Computed values

When MgZrZnGa in Pmmm is calculated with DFT (r2SCAN), the avg. Im ε<sub>inter</sub> for λ from 800 to 2500 nm is 21.

When La<sub>3</sub>PuS<sub>4</sub> in C2/m is calculated with DFT (r2SCAN), the maximum ρλ over the transport axes is 48.4 ×10⁻¹⁶ Ω m².

When Cs<sub>2</sub>U<sub>2</sub>TiS<sub>6</sub> in C2/m is calculated with r2SCAN+rVV10, the electronic density of states at the Fermi level N(E<sub>F</sub>) is 0.30 per eV per atom.

We ran r2SCAN+rVV10 on Ruddlesden–Popper Cs2SnI2Cl2 in I4/mmm and found that its stiffness matrix element C<sub>11</sub> is 42.3 GPa, its stiffness matrix element C<sub>12</sub> is 10.5 GPa, its stiffness matrix element C<sub>13</sub> is 5.9 GPa, its stiffness matrix element C<sub>33</sub> is 32.2 GPa, its stiffness matrix element C<sub>44</sub> is 2.3 GPa and its stiffness matrix element C<sub>66</sub> is 9.1 GPa.

When C<sub>8</sub>H<sub>30</sub>N<sub>4</sub>O<sub>24</sub>Sc<sub>2</sub> in P-1 is calculated with r2SCAN+SOC, the SOC-corrected r2SCAN band gap is 3.89 eV.

When CaScF<sub>5</sub> in Immm is calculated with DFT (r2SCAN), the electron density-of-states effective mass is 12 m_e, the effective density of states in the conduction band at 300 K is 1.1e+21 cm^-3, the energy of the next conduction band above the lowest one is 0.16 eV, the hole effective mass is 6.4 m_e, the m<sub>h</sub>* (DOS) is 6.7 m_e and the valence band effective density of states N<sub>v</sub> at 300 K is 4.3e+20 cm^-3.

We ran DFT (r2SCAN) on Mg<sub>4</sub>NiIrIn<sub>2</sub> in P-6m2 and found that its unscreened Drude plasma energy is 5.27 eV, its lowest principal unscreened plasma frequency is 4.07 eV, its lowest plasmon energy is 12.88 eV, its LSPR quality factor −ε′/ε″ (λ = 633 nm) is 0.39, its α<sub>s</sub> (opaque sample) is 38 % and its T<sub>vis</sub> of a 10 nm film is 29 %.

When ScMgAg in I4mm is calculated with DFT (r2SCAN), the avg. Im ε<sub>inter</sub> for λ from 800 to 2500 nm is 24.